Simulation summary

Calculations on the aqueous cleavage of the Si-H bond of Si(OH)-H on an edge of a ten-atom cage cut from silicon and capped with H, as on a (100) face (a cluster model of silicon) by HF2⁻ with NH4⁺ (3 further explicit waters, etchant at 1 mol/L, its parts already together, direct path with no adduct) with r2SCAN-D4/SMD//B3LYP-D4 (remark: this method missed its lab check) yield a ΔG‡ at 25 °C (maximum rise in G from the reactants or any prior minimum) of 78.7 kJ mol⁻¹ and a per-bond log10 TST rate (rate in s⁻¹) for 1 M preassociated etchant at T = 25 °C of -1.0.
With PBE0-D3(BJ)/SMD//B3LYP-D4, we obtain for F⁻-mediated splitting of Hf(OH)₃-OHf(OH)₃ (HfO₂ model cluster) at its Hf–O bond under aqueous conditions (6 further explicit waters, etchant at 1 mol/L, an alternative to the lowest path found, a path on which the metal first binds the new group) (remark: this method missed its lab check; the metal has fewer neighbors than in many solids, so may react far more easily than its film; the metal may hold too few waters; ωB97M-V's barriers on metals are below measured ones; forms with a further bridge, which can be much lower, were left out) a ΔG‡ at 25 °C (maximum rise in G from the reactants or any prior minimum) of 57.0 kJ mol⁻¹.
Calculations on F⁻-mediated splitting of ScCl₂(H₂O)-NHSc(OH)₂(H₂O) (ScN model cluster) at its Sc–N bond under aqueous conditions (3 further explicit waters, etchant at 1 mol/L, a path on which the metal first binds the new group) with ωB97M-V/C-PCM//B3LYP-D4 (remark: this method missed its lab check; the metal has fewer neighbors than in many solids, so may react far more easily than its film; the metal may hold too few waters; ωB97M-V's barriers on metals are below measured ones; forms with a further bridge, which can be much lower, were left out) yield a ΔG‡ at 25 °C (maximum rise in G from the reactants or any prior minimum) of 75.5 kJ mol⁻¹ and a log10 of the Eyring rate constant per bond (s⁻¹) at 25 °C and 1 M etchant of -0.4.
Calculations on the aqueous cleavage of the Si-O bond of SiF3-OSiF3 (a cluster model of SiO2) by H3PO4 (3 further explicit waters, etchant at 1 mol/L, associative path) with PBE0-D3(BJ)/SMD//B3LYP-D4 (remark: this method missed its lab check) yield a ΔG‡ at 25 °C (maximum rise in G from the reactants or any prior minimum) of 36.2 kJ mol⁻¹ and a log10 of the Eyring rate constant per bond (s⁻¹) at 25 °C and 1 M etchant of 6.5.
With ωB97M-V/SMD//B3LYP-D4, we obtain for the aqueous cleavage of the W-N bond of WO2(OH)-NHWO2OH (a cluster model of the oxidised surface of a nitride of W) by H2O2 (keeping its O-O bond) (3 further explicit waters, etchant at 1 mol/L, a path on which the metal first binds the new group) (remark: this method missed its lab check; the metal has fewer neighbors than in many solids, so may react far more easily than its film; the metal may hold too few waters; ωB97M-V's barriers on metals are below measured ones; forms with a further bridge, which can be much lower, were left out) an overall free-energy barrier ΔG‡ (25 °C, largest climb from the reactants or any earlier minimum, even an off-pathway one) of 31.2 kJ mol⁻¹ and a log10 of the Eyring rate constant per bond (s⁻¹) at 25 °C and 1 M etchant of 7.3.
With ωB97M-V/C-PCM//B3LYP-D4, we obtain for the cleavage of the Zn–O bond in the Zn(OH)(H₂O)₂–OIn(OH)₂(H₂O) cluster (a model of In, Ga, Zn or Sn oxide, e.g. IGZO or ITO) by aqueous HF₂⁻ (3 further explicit waters, etchant at 1 mol/L, an alternative to the lowest path found, a path on which the metal first binds the new group) (remark: this method missed its lab check; the metal has fewer neighbors than in many solids, so may react far more easily than its film; the metal may hold too few waters; ωB97M-V's barriers on metals are below measured ones; forms with a further bridge, which can be much lower, were left out) a ΔG‡ at 25 °C (maximum rise in G from the reactants or any prior minimum) of 33.0 kJ mol⁻¹.
Calculations on the F⁻-mediated scission of Si-N in SiF₂-NH of ring SiF₂NH(SiH₂NH)₃ (cluster model for silicon nitride) in water (3 further explicit waters, etchant at 1 mol/L, an alternative to the lowest path found, associative path) with ωB97M-V/C-PCM//B3LYP-D4 (remark: this method missed its lab check; ωB97M-V's Si-N barriers are far below those from measured etch rates) yield a ΔG‡ at 25 °C (maximum rise in G from the reactants or any prior minimum) of 72.8 kJ mol⁻¹.
Calculations on the aqueous cleavage of the Si-N bond of Si(NH2)3-NH2 (a cluster model of silicon nitride) by water (helped by HF) (3 further explicit waters, etchant at 1 mol/L, associative path) with r2SCAN-D4/SMD//B3LYP-D4 (remark: this method missed its lab check; another of the molecules may react from a side branch more easily; ωB97M-V's Si-N barriers are far below those from measured etch rates) yield a ΔG‡ at 25 °C (maximum rise in G from the reactants or any prior minimum) of 40.4 kJ mol⁻¹ and a log10 of the Eyring rate constant per bond (s⁻¹) at 25 °C and 1 M etchant of 5.7.
Calculations on F⁻-mediated splitting of Ga(NH₂)₂(NH₃)-NHGa(NH₂)₂(NH₃) (GaN model cluster) at its Ga–N bond under aqueous conditions (3 further explicit waters, etchant at 1 mol/L, a path on which the metal first binds the new group) with ωB97M-V/SMD//B3LYP-D4 (remark: this method missed its lab check; the metal has fewer neighbors than in many solids, so may react far more easily than its film; the metal may hold too few waters; ωB97M-V's barriers on metals are below measured ones; forms with a further bridge, which can be much lower, were left out) yield a ΔG‡ at 25 °C (maximum rise in G from the reactants or any prior minimum) of 51.3 kJ mol⁻¹ and a log10 of the Eyring rate constant per bond (s⁻¹) at 25 °C and 1 M etchant of 3.8.
With ωB97M-V/C-PCM//B3LYP-D4, we obtain for the aqueous oxidation of the Si-C bond of Si(OH)2F-CH3 (a cluster model of a low-k organosilicate) by H2O2 (3 further explicit waters, etchant at 1 mol/L, multistep oxidation) (remark: this method missed its lab check; probably too high, as this functional overestimates saddles with a long O-O bond) a ΔG‡ at 25 °C (maximum rise in G from the reactants or any prior minimum) of 157.3 kJ mol⁻¹ and a log10 of the Eyring rate constant per bond (s⁻¹) at 25 °C and 1 M etchant of -14.8.
With PBE0-D3(BJ)/SMD//B3LYP-D4, we obtain for the HF-aided breaking of the Si-Cl bond of SiCl₂(OH)-Cl by H2O under aqueous conditions (3 further explicit waters, etchant at 1 mol/L, associative path) (remark: this method missed its lab check; another of the molecules may react from a side branch more easily) a ΔG‡ at 25 °C (maximum rise in G from the reactants or any prior minimum) of 50.9 kJ mol⁻¹ and a log10 of the Eyring rate constant per bond (s⁻¹) at 25 °C and 1 M etchant of 3.9.
With ωB97M-V/SMD//B3LYP-D4, we obtain for Si-Si bond cleavage in Si(SiH₃)(OH)₂-SiH₃ (a cluster model of silicon) by F⁻ in aqueous solution (no further explicit waters, etchant at 1 mol/L, associative path) (remark: this method missed its lab check; with so few waters the barrier may be far off) a ΔG‡ at 25 °C (maximum rise in G from the reactants or any prior minimum) of 14.4 kJ mol⁻¹ and a log10 of the Eyring rate constant per bond (s⁻¹) at 25 °C and 1 M etchant of 10.3.